Simulation summary

Compound & Space group & Case & Theory & Remark & γ$_{surf}$ [J m-2] & measured \\
\hline
HfTiO4 & Pmn21 & (100) surface, 5.8 Å film & DFT (PBEsol) & - & 0.41 & - \\
(11$\bar{2}$0) rhombohedral CdSnPSb surface & R3m, rhombohedral & 4.4 Å thin film & DFT (PBE) & - & 0.36 & - \\
Sc2InY2N5 & Immm & (010) surface, 9.3 Å film & DFT-LDA & doubtful: it includes the strain energy of another functional's geometry & 1.23 & - \\
rhombohedral Mg (elemental magnesium) & R$\bar{3}$m, rhombohedral & (0001) face, 13.0 Å thin film & DFT-LDA & doubtful: it includes the strain energy of another functional's geometry & 0.63 & Mg (P63/mmc): mean surface energy = 0.79 J/m² \\
(10$\bar{1}$0) hexagonal BaTaS$_{3}$ surface & P6$_{3}$/mmc, hexagonal & 5.9 Å thin film & DFT (PBE) & doubtful: it includes the strain energy of another functional's geometry & 0.29 & - \\
(110) tetragonal CoNiAl$_{2}$ surface & P4/mmm, tetragonal & 4.0 Å thin film & DFT (PBEsol) & - & 2.17 & - \\
(11$\bar{2}$0) rhombohedral Al$_{4}$PAs$_{2}$Sb surface & R3m, rhombohedral & 8.1 Å thin film & r2SCAN meta-GGA & doubtful: it includes the strain energy of another functional's geometry & 0.74 & - \\
(100) orthorhombic ordered Ta$_{0.5}$Nb$_{0.5}$ surface & Cmmm, orthorhombic & 9.8 Å thin film & WC & doubtful: it includes the strain energy of another functional's geometry & 2.64 & - \\
(110) zinc-blende gallium monoarsenide surface & F$\bar{4}$3m, cubic & 18.3 Å thin film & DFT (PBEsol) & doubtful: it includes the strain energy of another functional's geometry & 0.68 & surface energy = 0.86 J/m² (zinc-blende, (110) face) \\
(111) AuCu3-type ScIn$_{3}$ surface & Pm$\bar{3}$m, cubic & 7.7 Å thin film & DFT-LDA & doubtful: it includes the strain energy of another functional's geometry & 0.89 & - \\
(100) orthorhombic Ga$_{3}$AsSb$_{2}$ surface & Imm2, orthorhombic & 4.3 Å thin film & DFT (PBE) & - & 0.37 & - \\
α-quartz GeO2 & P3221 & (0001) surface, 5.7 Å film & DFT (PBE) & - & 1.52 & - \\
(11$\bar{2}$0) rhombohedral CoCu surface & R$\bar{3}$m, rhombohedral & 7.4 Å thin film & MEAM (force field) & - & 1.69 & - \\
(110) tetragonal lithium metaborate surface & - & 6.0 Å thin film & PW91 & doubtful: it includes the strain energy of another functional's geometry & 0.68 & - \\
hcp Li & P63/mmc & (0001) surface, 10.2 Å film & RPBE & - & 0.55 & - \\
Al & Fm-3m & (111) surface, 6.9 Å film & rSCAN & - & 0.84 & Al (Fm-3m): mean surface energy = 0.98 J/m² \\
GaVC2 & R3m, No. 160 & (11-20) slab, film thickness 4.9 Å & PET-OMat-S (machine-learned potential) & - & 1.72 & - \\
(11$\bar{2}$0) trigonal Ga$_{2}$NP surface & P3m1, trigonal & 5.3 Å thin film & PET-OMAD-S (machine-learned potential) & - & 0.69 & - \\
(11$\bar{2}$0) trigonal InAl$_{2}$P$_{2}$As surface & P3m1, trigonal & 6.0 Å thin film & MACE-MPA-0 (machine-learned potential) & - & 0.65 & - \\
VMoO2 & P-3m1 & (10-10) surface, 7.1 Å film & DFT (PBEsol) & doubtful: it includes the strain energy of another functional's geometry & 0.88 & - \\
(0001) hcp cobalt metal surface & P6$_{3}$/mmc, hexagonal & 10.1 Å thin film & DFT (PBE) & - & 2.14 & Co (β (HCP), P63/mmc): mean surface energy = 2.1 J/m² \\
(110) cubic LiAg$_{2}$Ge surface & Fm$\bar{3}$m, cubic & 11.4 Å thin film & rSCAN & doubtful: it includes the strain energy of another functional's geometry & 0.75 & - \\
K3P & P63/mmc & (10-11) surface, 8.9 Å film & PBE+D3 & doubtful: it includes the strain energy of another functional's geometry & 0.36 & - \\
(010) orthorhombic Ge$_{2}$N$_{2}$O surface & Cmc2$_{1}$, orthorhombic & 11.6 Å thin film & SevenNet-0 (machine-learned potential) & - & 1.46 & - \\